DFT results

[r2SCAN's bands fitted to HSE06's (with spin-orbit coupling)] SrP3 [C2/m]: input bandgap (HSE06+SOC) = 0.96 eV
[r2SCAN's bands fitted to HSE06's (with spin-orbit coupling)] NaAgGa2O4 [I-4]: input bandgap (HSE06+SOC) = 2.41 eV
[r2SCAN's bands fitted to HSE06's (with spin-orbit coupling)] Bi3ScS6 [P21/m], temperature: 900, bands: hse06, carriers: holes, doping: 19: input bandgap (HSE06+SOC) = 1.54 eV
[r2SCAN's bands fitted to HSE06's (with spin-orbit coupling)] Tl3VSe4 [I-43m]: input bandgap (HSE06+SOC) = 2.22 eV
[r2SCAN's bands fitted to HSE06's (with spin-orbit coupling)] SrPdTeO6 [P-31c], temperature: 600, bands: hse06, carriers: electrons, doping: 19: input bandgap (HSE06+SOC) = 3.54 eV
[r2SCAN's bands fitted to HSE06's (with spin-orbit coupling)] ordered GeSe0.5S0.5 [Pmc21]: input bandgap (HSE06+SOC) = 1.51 eV
[r2SCAN's bands fitted to HSE06's (with spin-orbit coupling)] Lu2MoO6 [C2/c]: input bandgap (HSE06+SOC) = 3.18 eV
[r2SCAN's bands fitted to HSE06's (with spin-orbit coupling)] LaAg3S3 [R-3]: input bandgap (HSE06+SOC) = 2.23 eV